Calculated properties

Compound	Space group	Case	Theory	Remark	Result
Mg4YBa3	P4/mmm	-	r2SCAN meta-GGA	metallic, and in good metals electrons carry most of the heat	K/G 1.52; speed of longitudinal sound waves 3.46 km s⁻¹; vt 2.05 km s⁻¹; vm 2.27 km s⁻¹; Debye temperature 202 K; amorphous limit of the lattice thermal conductivity 0.37 W m-1 K-1
PbMgAcI	R-3m	-	r2SCAN+rVV10	-	valence-band hole effective mass within the ab plane 1.0 m_0; hole eff. mass (c direction) 11 m_0
ZnCdS2	Pna2_1	-	r2SCAN meta-GGA	-	Cd 4d PDOS per atom integrated over occupied states 10; barycentre of the filled part of the Cd 4d band referenced to the valence band edge Ev -7.67 eV; Zn 3d PDOS per atom integrated over occupied states 10; barycentre of the filled part of the Zn 3d band referenced to the valence band edge Ev -5.98 eV; S 3p PDOS per atom integrated over occupied states 5.2; barycentre of the filled part of the S 3p band referenced to the valence band edge Ev -2.26 eV
Ce3NaRb4O8	R-3m	-	r2SCAN+U	-	net magnetic moment μ 0.1 μ_B/atom
C4H16Cd2O15S	C2/c	-	r2SCAN+rVV10	-	mean Bader charge on cadmium atoms 1.44 e; mean Bader charge on hydrogen atoms 0.50 e; mean Bader charge on carbon atoms 1.10 e; mean Bader charge on oxygen atoms -1.29 e; mean Bader charge on sulfur atoms 4.08 e
C2HO2Cl3	P2_1/c	-	r2SCAN+rVV10	-	Cl 3p PDOS per atom integrated over occupied states 5.0; barycentre of the filled part of the Cl 3p band referenced to the valence band edge Ev -1.68 eV
RhCoAc2O6	P2_1/c	-	r2SCAN+U	-	Vzz at the Co nucleus 9.05 ×10²¹ V/m²; η of the EFG at Co 0.29; abs(CQ) for Co 91.9 MHz; highest nuclear quadrupole resonance frequency of cobalt 19.5 MHz; Vzz at the Rh nucleus -14.7 ×10²¹ V/m²; η of the EFG at Rh 0.66
ZnPdIrMg	F-43m	-	r2SCAN meta-GGA	-	shear modulus 70.7 GPa; elastic modulus 185 GPa; Poisson's ratio σ 0.31; D_calc 11.3 g/cm^3; modulus of hydrostatic compression 162 GPa; universal anisotropy index (5G_V/GR + KV/KR − 6) 0.89
CuCdCl4·4H2O	P-1	-	HSE06 hybrid DFT	-	largest unsigned sphere-projected magnetic moment among copper sites 0.73 μB
Ir4RhCo5	P-1	-	r2SCAN meta-GGA	-	bulk modulus B 252 GPa
V2TiSe4	Fdd2	-	r2SCAN meta-GGA	-	net magnetic moment μ 0.0 μ_B/atom
FeRh12B6	Im-3	-	r2SCAN + SOC	-	spin-only saturation magnetization μ₀M_s 0.40 T
La3InAl	Cmcm	-	r2SCAN meta-GGA	-	average Bader volume of La 29.4 Å³; average Bader volume of In 35.5 Å³; average Bader volume of Al 33.6 Å³
BaInAlTe4	P4/nbm	-	r2SCAN+rVV10	-	ΔE(VB1–VB2) 0.00 eV
Er3SiO10Se2F	Pnna	-	r2SCAN meta-GGA	-	electron effective mass m* 3.10 m_0
Pt5Mn2Si	Pbam	-	r2SCAN meta-GGA	-	maximum sphere-projected spin moment 4.11 μB; ΔE (lowest non-altermagnetic order minus lowest altermagnetic order) -13 meV per magnetic atom
Pd7Ca2SrB2	R-3m	-	r2SCAN meta-GGA	-	imaginary part of the interband dielectric function at 3 eV 8.6; imaginary part of the interband dielectric function at 5 eV 5.5
BiSn5Sb4	I4/mmm	119Sn Mössbauer spectrum	r2SCAN+rVV10	-	mean IS (vs. CaSnO3 or SnO2) 2.53 mm/s
K2CsOCl	P4/mmm	-	r2SCAN+rVV10	-	ΔE(VB1–VB2) 0.35 eV
MgNiRhSn	F-43m	-	r2SCAN meta-GGA	-	average Bader volume of Mg 5.2 Å³; average Bader volume of Ni 15.4 Å³; average Bader volume of Rh 21.3 Å³; average Bader volume of Sn 18.2 Å³
Hf4ZnC2Bi	P-6m2	-	r2SCAN meta-GGA	-	λ_dip (reflectance) 400 nm; reflectance at the dip 37 %
Al2Y3	P4/mbm	-	r2SCAN meta-GGA	-	λ_dip (reflectance) 450 nm; reflectance at the dip 36 %
In3Nb4Sc2C3	C2/c	-	r2SCAN meta-GGA	-	average Bader volume of Sc 10.6 Å³; average Bader volume of Nb 15.0 Å³; average Bader volume of In 26.0 Å³; average Bader volume of C 13.1 Å³
Ca4RhPt	C2/c	-	r2SCAN meta-GGA	-	Ca 3d PDOS at EF (states/eV/Ca atom) 0.32; Rh 4d PDOS at EF (states/eV/Rh atom) 0.23; Pt 5d PDOS at EF (states/eV/Pt atom) 0.076